Computed values

InAl4N5 in Imm2, neutral Al vacancy (site 1 of 2), 50-atom cell, from the pure elements by DFT-r2SCAN → ΔE$_f$ 9.5 eV
Ni$_3$Ga$_7$ in Im-3m, neutral $\mathrm{Ni_{i}}$, 40-atom cell, Ga-rich growth conditions by DFT (LDA) (remark: doubtful: it includes the strain energy of another functional's geometry) → ΔE$_f$ 1.3 eV
In$_3$Al$_4$As$_4$Sb$_3$ in P1, neutral $\mathrm{Sb_{In}}$ (next to 4 Sb), relative to the pure elements, supercell of 42 atoms by DFT-r2SCAN → ΔE$_f$ 1.6 eV
RbKCa2Sb2 in P4mm, neutral Rb-on-K antisite, 24-atom cell, from the pure elements by DFT-r2SCAN → ΔE$_f$ 0.0 eV
Na$_3$LuCl$_6$ in R3, neutral $\mathrm{V_{Na}}$ (site 2 of 3), relative to the pure elements, supercell of 30 atoms by r2SCAN+D4 → ΔE$_f$ 5.6 eV
Sr$_3$Pt$_4$Zn$_4$ in I-42m, neutral $\mathrm{V_{Zn}}$, relative to the pure elements, supercell of 33 atoms by DFT-PBEsol (remark: doubtful) → ΔE$_f$ 1.3 eV
CaLa$_2$CBi in P4/mmm, neutral $\mathrm{V_{Bi}}$, relative to the pure elements, supercell of 30 atoms by DFT-HSE06 (remark: doubtful: it includes the strain energy of another functional's geometry) → ΔE$_f$ 4.3 eV
Al2GaB3N6 in P31m, neutral B vacancy, 36-atom cell, from the pure elements by DFT-r2SCAN → ΔE$_f$ 6.5 eV
beta-LiFePO$_4$, neutral $\mathrm{V_{O}}$ (3-fold site), relative to the pure elements, supercell of 28 atoms by TM (remark: doubtful: it includes the strain energy of another functional's geometry) → ΔE$_f$ 7.8 eV
Sc4Ag2ZnAl in R-3m, neutral Ag-on-Zn antisite, 32-atom cell, from the pure elements by DFT-r2SCAN → ΔE$_f$ 0.2 eV
La13Zn2 in P-1, neutral La interstitial, 30-atom cell, La-rich by DFT-HSE06 (remark: doubtful: it includes the strain energy of another functional's geometry) → ΔE$_f$ 1.1 eV
Rb$_2$KTlBr$_4$ in P2/m, neutral $\mathrm{V_{Rb}}$ (site 2 of 2), relative to the pure elements, supercell of 32 atoms by DFT-r2SCAN → ΔE$_f$ 4.7 eV
La$_5$Sb$_3$Br in P6$_3$/mcm, neutral $\mathrm{Br_{Sb}}$, relative to the pure elements, supercell of 36 atoms by DFT-r2SCAN → ΔE$_f$ 0.5 eV
BaIrRhP$_2$ in I-4m2, neutral $\mathrm{V_{Ir}}$, relative to the pure elements, supercell of 25 atoms by DFT-r2SCAN → ΔE$_f$ 1.6 eV
TiMnCoSn in F-43m, neutral $\mathrm{Mn_{Co}}$, relative to the pure elements, supercell of 32 atoms by DFT (LDA) (remark: doubtful: it includes the strain energy of another functional's geometry) → ΔE$_f$ 0.8 eV
HfPtNiZn in F-43m, neutral $\mathrm{Zn_{Pt}}$, relative to the pure elements, supercell of 32 atoms by DFT-PBEsol → ΔE$_f$ 1.5 eV
Nb$_5$Mn in P4/mmm, neutral $\mathrm{V_{Mn}}$, 24-atom cell, Nb-rich growth conditions by DFT-PBEsol → ΔE$_f$ 2.3 eV
Ti$_3$C$_2$As in P6$_3$/mmc, neutral $\mathrm{V_{Ti}}$ (6-fold site), relative to the pure elements, supercell of 48 atoms by DFT-HSE06 (remark: doubtful: it includes the strain energy of another functional's geometry) → ΔE$_f$ 7.5 eV
Zr$_2$InS$_4$ in P2/m, neutral $\mathrm{V_{S}}$ (site 1 of 2), relative to the pure elements, supercell of 28 atoms by DFT-HSE06 (remark: doubtful: it includes the strain energy of another functional's geometry) → ΔE$_f$ 3.8 eV
Ga$_2$AlP$_3$ in Pm, neutral $\mathrm{V_{Ga}}$ (site 4 of 4), relative to the pure elements, supercell of 24 atoms by DFT-r2SCAN → ΔE$_f$ 4.7 eV
Fe$_4$PtPd$_3$ in Cmmm, neutral $\mathrm{V_{Pd}}$ (site 1 of 3), relative to the pure elements, supercell of 32 atoms by PET-OMat-S (machine-learned potential) → ΔE$_f$ 2.0 eV
UCdO$_4$ in Cmmm, neutral $\mathrm{V_{U}}$, relative to the pure elements, supercell of 24 atoms by MACE-MPA-0 (machine-learned potential) → ΔE$_f$ 20.1 eV
Zr$_2$TiN$_2$ in C2/m, neutral $\mathrm{V_{Zr}}$ (4-fold site), relative to the pure elements, supercell of 30 atoms by optPBE-vdW (remark: doubtful: it includes the strain energy of another functional's geometry) → ΔE$_f$ 3.7 eV
Y2Co3Ge in P63/mmc, neutral Co-on-Ge antisite, 36-atom cell, from the pure elements by DFT-PBEsol (remark: doubtful: the cells may be in different spin or electronic states, so their differences needn't come from the stated change) → ΔE$_f$ 1.8 eV